Nb₄Pb₃ (I4/mmm) by DFT-r2SCAN → cell volume per atom 21 Å^3/atom